DFT results

At the HSE06 level, Ti4Bi2Sb5As (space group Amm2) (-1.2% biaxial strain in the (010) plane) shows a volume of 20.9 Å³/atom.
At the r²SCAN+D3(BJ) level, TiPtSTe3 (space group #6) shows a lowest optical phonon at the zone centre (negative if imaginary) of 75.85 cm⁻¹.